DFT results

NiVO4 [C2/m, no. 12] was studied in r²SCANh, where its computed smallest direct gap equals 1.30 eV, its volumetric mass density equals 4.39 g/cm³ and its signed distance to the hull of all other phases (positive above) equals 124 meV/atom.
Within r²SCAN, the (102) surface plane of Ti3SnO8 [P2/m, no. 10] is found to have a surface energy σ of 0.77 J m⁻².